RPA@PBEsol//r2SCAN+rVV10 predicts that HfCl4 adsorbed on amorphous SiO2 with 4.1 F per nm² (coverage 0.69 per nm², intact) (remark: not checked against measurements; one small patch, and a learned potential made the glass; the surface is metastable, as it has a lower form) has an E_slab+ads − E_slab − E_ads,free of -0.42 eV.

CCSD(T)-corrected RPA+rSE//r2SCAN+rVV10 gives SiH4 at the mono-H-terminated Si(111) surface, one H per topmost Si (associative (non-dissociative) adsorption at 0.87 nm⁻²) (remark: not checked against measurements) an E_slab+ads − E_slab − E_ads,free of -0.14 eV.

RPBE//rev-vdW-DF2 predicts that cyclo-CH2CH2CH2CH2CH2 adsorbed on Mo(110) (remark: the same calculation in rev-vdW-DF2 missed its lab check) has a chemisorption or physisorption energy (negative if bound) of 0.31 eV and a formation energy ΔEf with respect to gaseous CH4 and H2 of 4.41 eV.

HSE06-D3//r2SCAN+rVV10 predicts that iPrOH adsorbed on hydroxylated monoclinic HfO2(-111), with 2.3 terminal OH and 2.3 bridging OH per nm² (associative (non-dissociative) adsorption at 0.76 nm⁻²) (remark: not checked against measurements) has an E_slab+ads − E_slab − E_ads,free of -1.51 eV.

HSE06-D3//r2SCAN+rVV10 gives 1,3-dimethylimidazol-2-ylidene adsorbed on amorphous Al2O3 with 7.2 OH per nm² (associative (non-dissociative) adsorption at 0.90 nm⁻²) (remark: not checked against measurements; one small patch, and a learned potential made the glass; the surface is metastable, as it has a lower form) an E_slab+ads − E_slab − E_ads,free of -1.89 eV.